Computed values

Compound, Space group, Theory, Result
MnRh6Pt, P4/mmm, r²SCAN, dNN(Rh–Rh) 2.67 Å; shortest Mn–Rh bond length 2.69 Å; shortest Rh–Pt bond length 2.70 Å
SrGa2, Imma, r²SCAN, density of states at the Fermi level 0.16 per eV per atom
La4Mg5Co2, P2/m, r²SCAN, 5d-projected local density of states at the Fermi level per eV per lanthanum atom 0.99; 4f-projected local density of states at the Fermi level per eV per lanthanum atom 0.092; 3d-projected local density of states at the Fermi level per eV per cobalt atom 0.62
trivanadium heptoxide, C2/c, r²SCAN+U, net magnetization 0.10 μB per atom
V4CrPt5, P4/mmm, r²SCAN, mean Bader atomic volume of vanadium 9.8 Å³; mean Bader atomic volume of chromium 10.5 Å³; mean Bader atomic volume of platinum 18.6 Å³
Li3Au4Al, I4/mmm, r²SCAN, ε2 at 3 eV excluding the intraband (Drude) term 5.0; ε2 at 5 eV excluding the intraband (Drude) term 3.1
C24H32CuN4O6, P-1, r²SCAN+rVV10, effective mass of holes in a direction inclined at 10° to [1−10] 14 m0; effective hole mass along a direction tilted 13° from the c axis 16 m0
Fr2Se2, Immm, r²SCAN+rVV10, electron effective mass mn* (density of states) 0.93 m0; effective density of states for electrons at T = 300 K 2.2e+19 cm⁻³; splitting between the lowest and second-lowest conduction bands 1.43 eV; effective hole mass 1.3 m0; density-of-states mass md* for holes 1.3 m0; hole effective density of states (Nv) at 300 K 3.8e+19 cm⁻³